Relaxed structures from a DFT study of C on Si's site next to C on Si's site in Si3N4 (P63/m)

They can include metastable forms and reference structures, such as a clean host or a free molecule. Learned potentials proposed many of the starting structures, and made any amorphous part.

A periodic cell (C2N96Si70), relaxed in HSE06:
168
Lattice="0 -13.173 0 11.4082 -6.5865 0 -3.8027 6.5865 11.6245" pbc="T T T"
N 8.63 -15.328 0.725
N 4.068 -15.108 0.726
C 5.307 -14.598 0.723
Si 2.598 -14.328 0.723
Si 10.034 -14.32 0.726
N 5.322 -13.051 0.72
N 1.373 -11.19 0.729
N 9.021 -11.178 0.721
Si -0.226 -10.514 0.734
Si 7.416 -10.506 0.715
N -0.012 -8.801 0.731
N 4.831 -8.768 0.732
N 7.625 -8.783 0.719
Si 1.588 -8.169 0.734
Si 9.213 -8.089 0.719
Si 6.237 -7.756 0.727
N 1.371 -6.446 0.729
N 8.983 -6.363 0.728
N 4.991 -4.715 0.727
C 3.635 -4.55 0.728
N 1.139 -2.187 0.719
N 2.945 -4.561 1.95
N 6.159 -15.057 2.022
Si 7.734 -15.78 2.125
Si 1.39 -5.464 2.133
N 7.55 -4.356 2.138
Si 0.263 -2.648 2.15
N 10.371 -17.584 2.196
N 2.381 -13.366 2.184
N 10.018 -13.363 2.177
Si 5.211 -12.064 2.151
Si 2.215 -11.655 2.18
Si 9.851 -11.636 2.177
N 3.825 -11.002 2.163
N 6.603 -11.005 2.166
Si 4.028 -9.288 2.186
N 2.433 -8.587 2.191
N 10.072 -8.532 2.164
N 6.191 -6.794 2.176
Si 8.951 -5.405 2.181
Si 5.992 -5.076 2.188
N 0.053 -4.377 2.167
Si 5.369 -14.689 3.528
Si 3.63 -3.922 3.531
N 8.576 -15.324 3.593
Si 10.004 -14.327 3.62
N 5.201 -12.97 3.624
N 1.373 -11.19 3.637
N 9.003 -11.188 3.625
Si -0.218 -10.496 3.65
Si 7.406 -10.499 3.618
N -0.014 -8.776 3.642
N 4.823 -8.766 3.644
N 7.619 -8.778 3.616
Si 1.591 -8.118 3.64
Si 9.213 -8.094 3.62
Si 6.229 -7.748 3.636
N 1.445 -6.377 3.603
N 8.996 -6.365 3.634
N 5.187 -4.627 3.627
N 1.034 -2.19 3.629
N 3.78 -2.217 3.572
Si 2.421 -1.147 3.616
N 2.798 -4.415 5.002
N 6.2 -1.976 5.021
Si 5.182 -12.018 5.07
Si 2.205 -11.652 5.087
N 3.798 -10.976 5.09
N 6.593 -10.998 5.073
Si 4.006 -9.26 5.101
N 2.417 -8.558 5.108
N -1.416 -6.795 5.079
N 6.195 -6.797 5.089
Si 1.392 -5.433 5.064
Si 8.986 -5.425 5.099
Si -1.587 -5.068 5.084
Si 6.021 -5.072 5.086
N 0.007 -4.397 5.079
N 7.604 -4.387 5.074
Si 0.214 -2.679 5.078
Si 7.791 -2.664 5.054
N -1.367 -1.955 5.081
N 2.39 -0.206 5.081
N -1.019 2.182 5.119
N 8.607 -15.347 6.516
N 5.213 -12.965 6.527
N 8.984 -11.201 6.536
Si 7.397 -10.499 6.532
N 7.604 -8.78 6.534
Si 9.199 -8.101 6.54
Si -1.394 -7.742 6.536
Si 6.216 -7.746 6.547
N 1.421 -6.377 6.528
N 5.176 -4.619 6.527
Si 3.589 -3.912 6.492
N 1.018 -2.182 6.536
N 3.799 -2.197 6.512
Si 5.391 -1.519 6.498
Si 2.418 -1.157 6.53
N 1.367 -11.208 6.551
Si -0.216 -10.496 6.589
N -0.011 -8.781 6.568
N 4.803 -8.755 6.562
Si 1.584 -8.107 6.575
N 9.022 -6.372 6.558
Si 5.183 -12.016 7.985
N 3.802 -10.974 8.003
N 6.587 -10.995 7.989
Si 3.988 -9.251 8.022
N -1.414 -6.794 7.989
N 6.19 -6.794 7.998
Si 1.383 -5.432 7.988
Si -1.593 -5.067 7.995
Si 6.014 -5.067 7.985
N 0 -4.392 7.992
N 2.793 -4.412 7.965
N 7.607 -4.394 7.989
Si 0.211 -2.677 7.993
Si 7.812 -2.674 7.98
N -1.376 -1.966 7.996
N 6.23 -1.959 7.969
N 2.392 -0.211 7.99
Si -2.414 1.158 8.021
Si 2.217 1.515 7.989
N 2.395 -8.565 8.051
N -1.009 2.175 8.08
Si 7.391 -10.497 9.448
N 7.594 -8.775 9.449
N 1.402 -6.383 9.438
N -2.425 -4.602 9.447
N 5.197 -4.602 9.442
Si 3.6 -3.912 9.43
N 1.025 -2.183 9.447
N 3.815 -2.193 9.442
Si 5.408 -1.509 9.438
Si 2.428 -1.161 9.443
N 5.192 0.218 9.448
N -2.774 4.4 9.431
N -0.024 -8.802 9.506
N 4.773 -8.737 9.482
Si 1.565 -8.102 9.543
Si -1.385 -7.734 9.454
Si 6.202 -7.74 9.458
Si -2.21 -1.529 9.457
N -2.36 0.212 9.481
N 1.384 1.959 9.45
Si -0.173 2.665 9.549
Si 5.148 -11.993 10.9
N 6.569 -10.998 10.897
N 3.748 -10.942 10.938
N -1.422 -6.779 10.887
N 6.214 -6.776 10.9
Si 1.41 -5.478 10.912
Si -1.586 -5.069 10.902
Si 6.047 -5.049 10.891
N 0.024 -4.417 10.919
N 2.801 -4.418 10.887
N 7.658 -4.376 10.903
Si 0.227 -2.702 10.904
N -1.368 -2 10.902
N 6.267 -1.946 10.897
N 2.389 -0.207 10.903
Si 2.189 1.51 10.889
Si -3.541 3.94 10.913
Si 3.931 -9.193 10.95
N 2.355 -8.471 11.05
Si -2.414 1.124 10.95
N -0.858 2.027 11.131

A periodic cell (C2N96Si70), relaxed in HSE06:
168
Lattice="0 -13.173 0 11.4082 -6.5865 0 -3.8027 6.5865 11.6245" pbc="T T T"
N 8.593 -15.313 0.699
Si 5.38 -14.683 0.727
Si 10.039 -14.335 0.711
N 1.564 -11.169 0.712
N 8.989 -11.185 0.72
Si -0.1 -10.542 0.659
Si 7.391 -10.493 0.718
N 0.013 -8.802 0.72
N 4.826 -8.772 0.732
N 7.625 -8.774 0.697
Si 1.59 -8.1 0.731
Si 9.227 -8.1 0.698
Si 6.228 -7.741 0.725
N 1.396 -6.371 0.73
N 9.016 -6.38 0.705
N 5.171 -4.594 0.738
Si 3.584 -3.878 0.737
N 3.78 -2.155 0.688
N 1.052 -2.105 0.714
Si 2.439 -14.218 0.774
N 5.264 -12.961 0.755
N 10.481 -17.63 2.134
Si 7.815 -15.843 2.156
N 6.218 -15.161 2.173
N 10.014 -13.378 2.169
Si 5.229 -12.015 2.203
Si 2.269 -11.654 2.241
Si 9.825 -11.648 2.177
N 3.853 -10.976 2.233
N 6.619 -10.987 2.188
Si 4.031 -9.258 2.195
N 2.447 -8.544 2.18
N 10.053 -8.543 2.161
N 6.203 -6.792 2.178
Si 1.382 -5.421 2.18
Si 9.031 -5.429 2.153
Si 6.032 -5.063 2.179
N 0.009 -4.372 2.158
N 2.783 -4.395 2.184
N 7.635 -4.39 2.165
Si 0.232 -2.654 2.168
N 2.405 -13.374 2.285
N 8.628 -15.349 3.608
Si 5.396 -14.697 3.633
Si 10.042 -14.337 3.615
N 5.24 -12.973 3.646
N 9 -11.216 3.645
Si -0.185 -10.51 3.612
Si 7.42 -10.497 3.645
N 0.011 -8.791 3.618
N 4.835 -8.755 3.647
N 7.624 -8.779 3.625
Si 1.601 -8.107 3.626
Si 9.213 -8.103 3.62
Si 6.241 -7.741 3.636
N 1.412 -6.379 3.629
N 9.03 -6.378 3.612
N 5.187 -4.625 3.633
Si 3.601 -3.92 3.64
N 1.021 -2.191 3.647
N 3.808 -2.205 3.65
N 1.406 -11.186 3.663
Si 2.421 -1.171 3.689
Si 5.203 -12.016 5.094
Si 2.227 -11.665 5.113
N 3.815 -10.981 5.107
N 6.604 -10.999 5.09
Si 4.022 -9.262 5.093
N 2.435 -8.559 5.08
N -1.374 -6.819 5.084
N 6.212 -6.8 5.094
Si 1.381 -5.438 5.087
Si 8.986 -5.439 5.068
Si -1.588 -5.097 5.111
Si 6.016 -5.077 5.089
N -0.002 -4.406 5.095
N 2.79 -4.422 5.09
N 7.606 -4.397 5.075
Si 0.206 -2.693 5.097
Si 7.811 -2.684 5.052
N -1.371 -1.972 5.083
N 6.231 -1.976 5.085
N 2.384 -0.22 5.135
N -1.015 2.162 5.061
N 8.63 -15.359 6.494
N 5.198 -12.968 6.542
N 1.366 -11.226 6.549
Si -0.21 -10.53 6.518
N 0.014 -8.823 6.515
N 7.616 -8.809 6.539
Si 1.589 -8.116 6.522
Si 9.197 -8.113 6.539
Si -1.357 -7.792 6.509
Si 6.235 -7.757 6.549
N 1.404 -6.395 6.538
N 9.002 -6.382 6.529
N 5.18 -4.61 6.538
Si 3.589 -3.915 6.545
Si 5.388 -1.514 6.535
N 8.974 -11.336 6.571
Si 7.418 -10.543 6.566
N 4.798 -8.741 6.555
N 1.011 -2.22 6.565
N 3.798 -2.197 6.562
Si 2.397 -1.173 6.579
Si 7.823 -2.644 7.942
Si 5.158 -12.003 7.989
N 3.762 -10.973 8.005
N 6.521 -10.964 7.979
Si 3.985 -9.255 8
N 2.368 -8.57 8.002
N 6.206 -6.778 7.988
Si 1.367 -5.437 7.99
Si 6.008 -5.054 7.995
N -0.037 -4.456 8.022
N 2.776 -4.422 7.992
N 7.605 -4.358 8.002
Si 0.173 -2.734 8.011
N -1.373 -1.956 7.992
N 6.246 -1.946 7.989
N 2.342 -0.215 8.029
Si -2.447 1.146 7.985
Si 2.181 1.517 8.011
N -1.039 2.172 7.978
N -1.374 -7.009 8.097
Si -1.648 -5.16 8.122
C -1.367 -8.067 9.029
Si 7.426 -10.522 9.42
N 7.572 -8.773 9.447
N -0.221 -8.703 9.359
N 4.778 -8.717 9.443
Si 1.523 -8.062 9.423
Si 6.215 -7.729 9.446
N -2.477 -4.585 9.396
N 5.168 -4.605 9.449
Si -2.241 -1.541 9.441
Si 5.391 -1.504 9.437
N -2.406 0.208 9.44
N 5.182 0.215 9.439
Si -0.279 2.647 9.449
N -2.603 4.49 9.352
N 1.396 -6.364 9.453
Si 3.567 -3.916 9.454
N 1.002 -2.248 9.472
N 3.797 -2.196 9.454
Si 2.389 -1.18 9.468
N 1.331 2.024 9.456
Si 5.19 -11.998 10.888
N 3.786 -10.965 10.888
N 6.597 -11.001 10.892
Si 3.974 -9.244 10.879
N 2.342 -8.58 10.865
N 6.217 -6.765 10.898
Si 1.315 -5.448 10.923
Si 6.03 -5.034 10.894
N 2.728 -4.404 10.903
N 7.633 -4.336 10.864
Si 0.152 -2.675 10.929
N -1.383 -1.919 10.901
N 6.302 -1.937 10.855
N 2.352 -0.197 10.899
Si -2.436 1.149 10.896
Si 2.192 1.536 10.905
N -1.039 2.19 10.914
Si -3.496 3.964 10.874
N -0.123 -4.411 11.032
N -1.181 -6.425 11.231
C -1.269 -5.143 11.384

A periodic cell (C2N96Si70, charge -1, net moment 1 μB), relaxed in HSE06:
168
Lattice="0 -13.173 0 11.4082 -6.5865 0 -3.8027 6.5865 11.6245" pbc="T T T"
N 8.616 -15.338 0.692
Si 2.495 -14.29 0.736
Si 10.013 -14.332 0.708
N 1.372 -11.19 0.735
N 9.013 -11.189 0.717
Si -0.231 -10.513 0.735
Si 7.411 -10.511 0.721
N -0.019 -8.802 0.721
N 4.83 -8.772 0.733
N 7.616 -8.79 0.724
Si 1.576 -8.151 0.72
Si 9.207 -8.102 0.73
Si 6.232 -7.745 0.725
N 1.35 -6.439 0.722
N 8.996 -6.379 0.742
C 3.613 -4.74 0.726
N 5.038 -4.681 0.723
N 1.099 -2.176 0.723
N 5.289 -13.028 0.806
N 4.024 -15.034 0.931
C 5.129 -14.447 1.096
N 2.91 -4.561 1.999
Si 7.693 -15.755 2.08
N 6.106 -14.983 2.088
Si 1.406 -5.462 2.14
N 7.531 -4.335 2.129
N 10.364 -17.586 2.195
N 2.346 -13.352 2.203
N 9.991 -13.371 2.162
Si 5.2 -12.004 2.212
Si 2.201 -11.635 2.196
Si 9.845 -11.644 2.172
N 3.806 -10.974 2.191
N 6.602 -10.987 2.187
Si 4.011 -9.258 2.183
N 2.413 -8.574 2.181
N 10.06 -8.546 2.176
N 6.199 -6.793 2.179
Si 8.928 -5.391 2.176
Si 5.967 -5.066 2.154
N 0.042 -4.387 2.169
Si 0.247 -2.667 2.162
Si 3.599 -3.916 3.512
N 8.534 -15.307 3.572
Si 5.342 -14.666 3.622
Si 9.976 -14.327 3.606
N 8.996 -11.192 3.625
Si 7.409 -10.489 3.636
N -0.041 -8.777 3.632
N 4.817 -8.755 3.634
N 7.617 -8.773 3.631
Si 1.562 -8.111 3.625
Si 9.207 -8.084 3.625
Si 6.227 -7.739 3.63
N 1.395 -6.384 3.614
N 8.986 -6.356 3.631
N 5.176 -4.609 3.615
N 1.019 -2.184 3.634
N 3.765 -2.197 3.636
Si 2.402 -1.143 3.639
N 5.178 -12.943 3.665
N 1.36 -11.181 3.65
Si -0.235 -10.495 3.652
N 2.786 -4.416 5.008
Si 7.786 -2.662 5.049
Si 5.17 -11.999 5.108
Si 2.192 -11.642 5.103
N 3.786 -10.963 5.102
N 6.59 -10.993 5.087
Si 3.995 -9.247 5.085
N 2.405 -8.554 5.072
N -1.436 -6.798 5.072
N 6.195 -6.788 5.08
Si 1.381 -5.431 5.063
Si 8.975 -5.42 5.098
Si -1.593 -5.071 5.083
Si 6.005 -5.063 5.068
N -0.005 -4.393 5.082
N 7.593 -4.381 5.07
Si 0.206 -2.679 5.083
N 6.198 -1.968 5.064
N -1.37 -1.948 5.083
N 2.374 -0.197 5.096
N -1.031 2.186 5.121
N 8.603 -15.346 6.512
N 5.205 -12.966 6.547
N 8.983 -11.202 6.539
Si 7.397 -10.498 6.544
N 4.814 -8.758 6.529
N 7.607 -8.779 6.538
Si 1.582 -8.102 6.537
Si 9.199 -8.096 6.542
Si -1.396 -7.744 6.53
Si 6.218 -7.742 6.533
N 1.401 -6.374 6.52
N 5.169 -4.618 6.521
Si 3.579 -3.918 6.493
N 1.018 -2.187 6.537
N 3.792 -2.2 6.533
Si 5.381 -1.521 6.533
Si 2.414 -1.157 6.543
N 1.356 -11.211 6.562
Si -0.224 -10.495 6.598
N -0.015 -8.779 6.555
N 9.018 -6.37 6.553
Si 5.18 -12.02 8.005
N 3.799 -10.982 7.997
N 6.596 -11.012 7.994
Si 4.001 -9.256 7.993
N 2.416 -8.557 7.962
N -1.416 -6.799 7.988
N 6.202 -6.791 7.981
Si 1.378 -5.448 7.995
Si -1.592 -5.073 7.997
Si 6.012 -5.068 7.977
N -0.002 -4.398 7.995
N 2.787 -4.425 7.969
N 7.605 -4.393 7.984
Si 0.215 -2.686 7.994
Si 7.816 -2.677 7.981
N -1.364 -1.966 7.989
N 6.228 -1.974 7.984
N 2.392 -0.216 7.999
Si -2.414 1.16 8.018
Si 2.207 1.514 8.009
N -1.017 2.183 8.079
N 4.885 -8.814 9.409
N 7.626 -8.786 9.444
Si 6.236 -7.753 9.43
Si -1.365 -7.749 9.449
N 1.391 -6.403 9.436
N -2.42 -4.61 9.45
N 5.191 -4.613 9.437
Si 3.59 -3.934 9.437
N 1.028 -2.199 9.45
Si 5.401 -1.532 9.45
N -2.777 4.407 9.433
Si 7.394 -10.501 9.452
N -0.007 -8.798 9.523
Si 1.626 -8.146 9.492
N 3.807 -2.214 9.453
Si -2.194 -1.529 9.45
Si 2.427 -1.165 9.454
N -2.384 0.198 9.461
N 5.21 0.192 9.45
N 1.374 1.94 9.457
Si -0.184 2.662 9.577
N 2.481 -8.599 10.802
Si 5.167 -12.026 10.905
N 3.796 -10.996 10.923
N 6.588 -11.023 10.9
Si 3.975 -9.247 10.854
N -1.425 -6.784 10.89
N 6.209 -6.791 10.879
Si 1.402 -5.523 10.921
Si -1.586 -5.065 10.906
Si 6.044 -5.065 10.884
N 2.793 -4.454 10.903
N 0.028 -4.433 10.933
N 7.649 -4.388 10.894
Si 0.23 -2.713 10.907
N -1.361 -2.002 10.9
N 6.258 -1.965 10.906
N 2.394 -0.213 10.9
Si -2.394 1.126 10.932
Si 2.198 1.533 10.914
Si -3.552 3.92 10.905
N -0.896 2.032 11.085

A periodic cell (C2N96Si70, charge -1, net moment 1 μB), relaxed in HSE06:
168
Lattice="0 -13.173 0 11.4082 -6.5865 0 -3.8027 6.5865 11.6245" pbc="T T T"
C 2.434 -1.677 0.034
N 1.162 -2.191 0.625
N 3.653 -2.205 0.645
N 8.588 -15.327 0.717
Si 5.275 -14.699 0.71
Si 10.025 -14.346 0.718
N 5.193 -12.973 0.735
N 1.371 -11.315 0.714
N 8.983 -11.202 0.719
Si -0.194 -10.544 0.713
Si 7.399 -10.499 0.722
N -0.003 -8.818 0.719
N 4.822 -8.779 0.717
N 7.619 -8.78 0.729
Si 1.584 -8.13 0.724
Si 9.217 -8.1 0.719
Si 6.225 -7.748 0.727
N 1.393 -6.406 0.734
N 8.999 -6.376 0.717
N 5.163 -4.606 0.733
Si 3.561 -3.946 0.718
N 10.016 -13.365 2.15
N 10.113 -8.523 2.146
N 0.035 -4.348 2.148
Si 0.332 -2.621 2.128
N 10.389 -17.592 2.172
Si 7.776 -15.84 2.162
N 6.159 -15.172 2.152
Si 5.194 -12.016 2.177
Si 2.233 -11.618 2.195
Si 9.847 -11.629 2.166
N 3.824 -10.962 2.182
N 6.599 -11.001 2.177
Si 4.024 -9.25 2.182
N 2.424 -8.575 2.18
N 6.189 -6.796 2.178
Si 1.379 -5.439 2.179
Si 8.98 -5.427 2.171
Si 6.007 -5.069 2.18
N 2.792 -4.431 2.19
N 7.595 -4.389 2.17
N 2.443 -13.312 2.328
N 8.598 -15.337 3.604
Si 5.403 -14.696 3.638
Si 10.012 -14.314 3.608
N 5.209 -12.969 3.63
N 1.367 -11.182 3.642
N 9.007 -11.183 3.616
Si -0.223 -10.489 3.629
Si 7.417 -10.497 3.626
N -0.015 -8.777 3.608
N 4.832 -8.755 3.638
N 7.635 -8.777 3.612
Si 1.579 -8.112 3.633
Si 9.238 -8.105 3.608
Si 6.244 -7.741 3.635
N 1.415 -6.383 3.631
N 9.012 -6.381 3.62
N 5.182 -4.621 3.637
Si 3.599 -3.918 3.638
N 3.821 -2.203 3.65
N 1.051 -2.146 3.633
Si 2.465 -1.153 3.694
N -1.414 -6.788 5.033
Si 5.187 -12.013 5.087
Si 2.212 -11.661 5.094
N 3.805 -10.974 5.085
N 6.589 -10.99 5.073
Si 4.008 -9.254 5.089
N 2.422 -8.56 5.082
N 6.196 -6.789 5.085
Si 1.392 -5.432 5.088
Si 8.985 -5.435 5.079
Si -1.583 -5.069 5.088
Si 6.022 -5.062 5.09
N 0.017 -4.384 5.073
N 2.797 -4.404 5.092
N 7.611 -4.388 5.08
Si 0.227 -2.668 5.084
Si 7.838 -2.669 5.092
N 6.249 -1.962 5.091
N -1.354 -1.949 5.075
N 2.423 -0.209 5.147
N -1.022 2.169 5.078
N 8.666 -15.351 6.523
N 5.221 -12.965 6.541
N 1.369 -11.216 6.541
N 8.993 -11.129 6.514
Si -0.214 -10.491 6.531
Si 7.405 -10.488 6.53
N 0.003 -8.793 6.505
N 7.589 -8.768 6.528
Si 1.572 -8.108 6.538
Si 9.192 -8.11 6.528
Si 6.212 -7.728 6.546
N 1.451 -6.381 6.529
N 9 -6.382 6.531
N 5.195 -4.608 6.546
N 1.034 -2.169 6.543
N 4.788 -8.734 6.555
Si -1.352 -7.687 6.555
Si 3.599 -3.916 6.556
N 3.836 -2.198 6.575
Si 5.437 -1.519 6.562
Si 2.444 -1.16 6.58
N -1.306 -6.725 7.857
Si 5.184 -12.008 7.99
N 3.793 -10.973 7.991
N 6.59 -10.997 7.983
Si 3.963 -9.248 8.003
N 2.347 -8.591 8.019
N 6.212 -6.775 7.997
Si 1.337 -5.44 7.99
Si -1.576 -5.128 7.96
Si 6.045 -5.037 8.001
N 0 -4.36 7.997
N 2.774 -4.42 7.995
N 7.637 -4.345 8.021
Si 0.213 -2.671 7.994
Si 7.949 -2.609 8.029
N -1.373 -1.957 7.984
N 6.31 -1.939 8.021
N 2.393 -0.208 8.025
Si -2.428 1.15 7.988
Si 2.202 1.518 7.995
N -1.012 2.147 7.982
Si 7.423 -10.544 9.443
N 7.601 -8.813 9.435
N 4.783 -8.736 9.443
Si 6.222 -7.759 9.434
N 1.411 -6.386 9.447
N 5.174 -4.617 9.444
Si 3.583 -3.918 9.442
Si -2.219 -1.54 9.437
Si 5.412 -1.515 9.445
N -2.417 0.183 9.436
N 5.197 0.211 9.444
N 1.36 1.977 9.445
N -0.146 -8.802 9.54
Si 1.464 -8.107 9.456
N -2.429 -4.709 9.457
N 1.018 -2.188 9.463
N 3.814 -2.197 9.454
Si 2.421 -1.163 9.468
Si -0.243 2.637 9.451
N -2.635 4.385 9.546
C -1.367 -8.264 10.13
Si 5.166 -12.006 10.892
N 3.785 -10.958 10.895
N 6.582 -11.013 10.891
Si 3.958 -9.229 10.893
N 2.35 -8.566 10.897
N -1.346 -7.035 10.895
N 6.195 -6.815 10.889
Si 1.375 -5.452 10.895
Si -1.593 -5.262 10.88
Si 5.995 -5.092 10.893
N -0.032 -4.456 10.905
N 2.776 -4.415 10.902
N 7.582 -4.428 10.899
Si 0.189 -2.73 10.897
Si 7.815 -2.721 10.893
N -1.382 -1.989 10.895
N 6.25 -1.97 10.895
N 2.389 -0.198 10.91
Si -2.45 1.115 10.896
Si 2.199 1.531 10.9
N -1.031 2.097 10.9

A periodic cell (C2N96Si70, charge -2), relaxed in HSE06:
168
Lattice="0 -13.173 0 11.4082 -6.5865 0 -3.8027 6.5865 11.6245" pbc="T T T"
N 8.602 -15.323 0.708
Si 5.392 -14.684 0.723
Si 10.035 -14.332 0.716
Si 2.453 -14.232 0.711
N 8.98 -11.19 0.721
N 1.558 -11.137 0.731
Si -0.096 -10.53 0.652
Si 7.382 -10.497 0.712
N 0.012 -8.79 0.716
N 7.617 -8.776 0.706
N 4.822 -8.731 0.74
Si 1.591 -8.088 0.728
Si 9.218 -8.105 0.693
Si 6.234 -7.731 0.726
N 1.393 -6.363 0.725
N 9.017 -6.381 0.702
N 5.173 -4.603 0.731
Si 3.584 -3.879 0.708
N 3.794 -2.161 0.702
N 1.039 -2.09 0.686
N 5.317 -12.96 0.769
N 10.482 -17.628 2.127
Si 9.034 -5.428 2.147
Si 0.235 -2.644 2.143
Si 7.818 -15.845 2.162
N 6.221 -15.169 2.18
N 10.011 -13.379 2.176
Si 5.234 -12.016 2.203
Si 2.269 -11.676 2.228
Si 9.824 -11.647 2.176
N 3.854 -10.98 2.238
N 6.615 -10.975 2.193
Si 4.028 -9.259 2.189
N 2.447 -8.537 2.179
N 10.049 -8.545 2.156
N 6.215 -6.786 2.183
Si 1.381 -5.417 2.174
Si 6.032 -5.06 2.173
N 0.008 -4.366 2.153
N 2.785 -4.395 2.171
N 7.637 -4.392 2.162
N 2.39 -13.395 2.268
N 8.629 -15.357 3.614
Si 5.396 -14.702 3.635
Si 10.039 -14.338 3.635
N 5.246 -12.976 3.648
N 9 -11.216 3.642
Si -0.181 -10.513 3.608
Si 7.422 -10.497 3.647
N 0.011 -8.794 3.608
N 4.831 -8.755 3.645
N 7.624 -8.778 3.628
Si 1.598 -8.107 3.627
Si 9.215 -8.105 3.615
Si 6.239 -7.743 3.635
N 1.411 -6.378 3.625
N 9.034 -6.38 3.604
N 5.182 -4.63 3.628
Si 3.596 -3.92 3.631
N 1.018 -2.198 3.637
N 1.408 -11.195 3.659
N 3.807 -2.207 3.652
Si 2.416 -1.175 3.672
Si 5.204 -12.019 5.095
Si 2.222 -11.668 5.11
N 3.814 -10.986 5.105
N 6.604 -11 5.089
Si 4.014 -9.265 5.093
N 2.429 -8.559 5.083
N -1.392 -6.83 5.095
N 6.204 -6.806 5.094
Si 1.376 -5.445 5.091
Si 8.987 -5.443 5.063
Si -1.594 -5.112 5.117
Si 6.012 -5.082 5.085
N -0.005 -4.413 5.086
N 2.783 -4.423 5.082
N 7.601 -4.407 5.059
Si 0.206 -2.703 5.088
Si 7.817 -2.692 5.065
N -1.369 -1.975 5.075
N 6.231 -1.985 5.085
N 2.384 -0.224 5.123
N -1.013 2.155 5.053
N 8.629 -15.395 6.502
N 5.202 -12.976 6.54
N 1.363 -11.222 6.542
Si -0.223 -10.517 6.521
N -0.001 -8.815 6.497
N 4.798 -8.753 6.55
N 7.613 -8.812 6.536
Si 1.574 -8.123 6.538
Si 9.197 -8.121 6.533
Si 6.229 -7.768 6.548
N 1.409 -6.396 6.539
N 8.994 -6.396 6.513
N 5.165 -4.625 6.53
Si 3.579 -3.92 6.543
Si 5.396 -1.528 6.541
N 8.982 -11.313 6.562
Si 7.429 -10.549 6.567
Si -1.386 -7.777 6.585
N 1.01 -2.217 6.554
N 3.798 -2.203 6.554
Si 2.401 -1.175 6.569
Si 5.159 -12.005 7.986
N 3.765 -10.975 7.998
N 6.52 -10.966 7.973
Si 3.974 -9.252 8.001
N 2.38 -8.562 8.005
N 6.179 -6.796 7.986
Si 1.356 -5.449 8.005
Si 5.996 -5.073 7.988
N -0.029 -4.444 8.017
N 2.771 -4.423 7.99
N 7.583 -4.407 7.967
Si 0.174 -2.735 8.008
Si 7.85 -2.689 7.969
N 6.246 -1.976 7.986
N -1.37 -1.946 7.986
N 2.36 -0.212 8.013
Si -2.447 1.135 7.975
Si 2.176 1.522 8.008
N -1.04 2.138 7.959
N -1.438 -6.958 8.097
Si -1.639 -5.198 8.134
N -0.147 -8.741 9.337
C -1.428 -7.875 9.332
Si 7.436 -10.521 9.412
N 7.566 -8.768 9.446
N 4.784 -8.734 9.445
Si 1.461 -8.103 9.438
Si 6.206 -7.735 9.448
N 5.159 -4.618 9.445
N -2.465 -4.538 9.375
N 3.796 -2.2 9.447
Si -2.245 -1.543 9.437
Si 5.397 -1.517 9.43
N -2.42 0.201 9.434
N 5.187 0.209 9.433
N 1.332 2.002 9.448
Si -0.274 2.724 9.41
N -2.652 4.381 9.358
N 1.4 -6.374 9.46
Si 3.559 -3.923 9.455
N 1.004 -2.211 9.46
Si 2.402 -1.171 9.457
Si -3.507 3.97 10.827
Si 5.194 -12 10.882
N 3.791 -10.97 10.888
N 6.599 -11 10.888
Si 3.974 -9.245 10.883
N 2.368 -8.578 10.877
N 6.198 -6.771 10.9
Si 1.278 -5.455 10.928
Si 6.027 -5.038 10.892
N 2.723 -4.404 10.901
N 7.618 -4.348 10.872
Si 0.167 -2.632 10.922
N 6.267 -1.954 10.863
N -1.379 -1.895 10.899
N 2.372 -0.196 10.896
Si -2.43 1.163 10.881
Si 2.19 1.538 10.889
N -1.028 2.182 10.891
N -0.078 -4.329 11.045
N -0.996 -6.325 11.362
C -1.21 -5.074 11.459
